DFT results

| Formula | Space group | System | Method | Magnetization M [μB per atom] |
|---|---|---|---|---|
| tetragonal MgMnGe | P4/nmm, no. 129 | (100) slab, 7.8 Å thick layer | vdW-DF-C09 | 0.80 |